| Formula | Space group | System | Functional | Remark | Result |
|---|---|---|---|---|---|
| clean ($\bar{1}$11) face of HfO$_2$ in the monoclinic phase | - | F atom (in F4W; bonded to W; F-W 1.84 Å) of the adsorbed product of the step WF5* → WF4* + F* (earlier: WF6 dissociates at its bond to F), coverage 0.76 per nm² | PBEsol ΔSCF on r²SCAN+rVV10 geometries | not checked against measurements; the product may have lower forms | F 1s BE shift (reference: F attached to W in WF$_6$ vapor) -2.28 eV |
| hydroxylated α-Al$_2$O$_3$(0001) termination with 15.3 μ-OH/nm² | - | F atom (bonded to P) of intact adsorbed PF5, coverage 0.73 per nm² | HSE06 ΔSCF on r²SCAN+rVV10 geometries | not checked against measurements; at best metastable, as a reacted form is lower; a bond of the surface opens | F 1s core-electron binding-energy shift relative to molecular PF$_5$ in the gas phase, F bound to P, mean over 5 atoms -4.00 eV |
| fluorinated w-ZnO(10$\bar{1}$0), 11.9 F nm⁻² | - | F atom (bonded to 2 Zn of the surface; one of 3 alike) of reacted NF3 (split into NO (with O from the slab, with no bond to the surface) and 3 × F (on Zn)), coverage 0.75 per nm² | PBEsol ΔSCF on r²SCAN+rVV10 geometries | not checked against measurements; the surface is metastable, as it has a lower form; other products may be lower | F 1s BE shift (reference: F attached to N in NF$_3$ vapor) -3.59 eV |
| clean InP(110) surface | - | F atom (in F3S, which has no bond to the surface; bonded to S; F-S 1.58 Å; one of 2 alike) of reacted SF6 (split into F3S (with no bond to the surface), 2 × F (on In) and F (on P)), coverage 0.68 per nm² | r²SCAN ΔSCF on r²SCAN+rVV10 geometries | not checked against measurements; other products may be lower; less sure, as electrons probably drifted into a level that the hole pulls down | F 1s BE shift (reference: F attached to S in SF$_6$ vapor) -2.04 eV; core-hole screening part of the F 1s CLS relative to F bonded to S in an isolated SF$_6$ molecule -2.29 eV |
| clean GaAs(110) surface | - | F atom (bonded to Mo; one of 6 alike) of intact adsorbed MoF6, coverage 0.74 per nm² | PBEsol ΔSCF on r²SCAN+rVV10 geometries | not checked against measurements; less sure, as electrons probably drifted into a level that the hole pulls down | F 1s BE shift (reference: F attached to Mo in MoF$_6$ vapor) -3.48 eV |
| wurtzite GaN | P63mc | Mg on Ga's site next to interstitial F, charge 0, atom: F with 1 N at 1.51 Å and 1 Mg at 1.86 Å, part of the defect | PBEsol ΔSCF on r²SCAN geometries | such values missed their lab check, which had only other elements | F 1s core-level binding energy shift relative to substitutional F on the N site in charge state +2 -0.60 eV |
| amorphous SiO2 with 4.1 Si-CH3 per nm² | - | F atom (bonded to C of the surface) of reacted ClF3 (split into ClF (with no bond to the surface), CH3F (with CH3 from the slab, with no bond to the surface) and F (on Si)), coverage 0.69 per nm² | r²SCAN ΔSCF on r²SCAN+rVV10 geometries | not checked against measurements; one small patch, and a learned potential made the glass; other products may be lower | F 1s core-electron binding-energy shift relative to molecular ClF$_3$ in the gas phase, F bound to Cl, mean over 3 atoms -1.97 eV; initial-state term of the F 1s core-level binding-energy shift relative to F with an Cl neighbour in gaseous ClF$_3$, averaged over 3 such atoms -2.10 eV; ΔE$_{FS}$(F 1s) relative to the mean over 3 F atoms bonded to Cl in gaseous ClF$_3$ 0.13 eV |
| bare β-Si$_3$N$_4$ (0001) surface | - | F atom (in F4Mo; bonded to Mo, and to Si of the surface) of reacted MoF6 (split into F3Mo (on N) and 3 × F (on Si)), coverage 0.67 per nm² | HSE06 ΔSCF on r²SCAN+rVV10 geometries | not checked against measurements; the surface is metastable, as it has a lower form; other products may be lower | F 1s BE shift (reference: F attached to Mo in MoF$_6$ vapor) -0.61 eV |
| 4H-CSi | - | Sc incorporated on the Si sublattice complexed with a F interstitial (Sc$_\text{Si}$–F$_\text{i}$), 4H polytype, charge -2, on the Si site with 4 C at 1.88 to 1.89 Å, atom: F with 3 Si at 1.90 to 2.06 Å, 1 Sc at 2.21 Å and 6 C at 2.25 to 2.42 Å, part of the defect | HSE06 ΔSCF on r²SCAN geometries | such values missed their lab check, which had only other elements | F 1s core-level binding energy shift relative to substitutional F on the C site in charge state +1 -3.27 eV |
| wurtzite BeO | P63mc | F on O's site next to a vacancy of Be, charge -1, atom: F with 3 Be at 1.68 to 1.70 Å, part of the defect | PBEsol ΔSCF on r²SCAN geometries | such values missed their lab check, which had only other elements | F 1s core-level binding energy shift relative to substitutional F on the O site in charge state +1 -1.52 eV |
| clean ($\bar{1}$11) face of ZrO$_2$ in the monoclinic phase | - | F atom (bonded to W; F-W 1.85 Å) of intact adsorbed WF6, coverage 0.75 per nm² | r²SCAN ΔSCF on r²SCAN+rVV10 geometries | not checked against measurements; at best metastable, as a reacted form is lower; less sure, as electrons probably drifted into a level that the hole pulls down | F 1s BE shift (reference: F attached to W in WF$_6$ vapor) -2.82 eV; core-hole screening part of the F 1s CLS relative to F bonded to W in an isolated WF$_6$ molecule -1.38 eV |
| bare hexagonal La2O3(0001) | - | F atom (bonded to 3 La of the surface) of reacted ClF3 (split into ClF (on La) and 2 × F (on La)), coverage 0.83 per nm² | r²SCAN ΔSCF on r²SCAN+rVV10 geometries | not checked against measurements; other products may be lower; a little less sure, as it converged slowly | F 1s core-electron binding-energy shift relative to molecular ClF$_3$ in the gas phase, F bound to Cl, mean over 3 atoms -5.05 eV; ΔE$_{FS}$(F 1s) relative to the mean over 3 F atoms bonded to Cl in gaseous ClF$_3$ -1.32 eV |
| bare Al(111) | - | F atom (in C4F4; bonded to C; one of 4 alike) of reacted hexafluorobutadiene (split into 2 × F (on Al) and C4F4 (on Al)), coverage 0.91 per nm² | PBEsol ΔSCF on r²SCAN+rVV10 geometries | not checked against measurements; other products may be lower | core-level F 1s binding-energy shift (relative to F bonded to C in gaseous C4F6, a weighted mean over 6 such atoms, after adding the adsorbate-free surface's work function) -4.64 eV |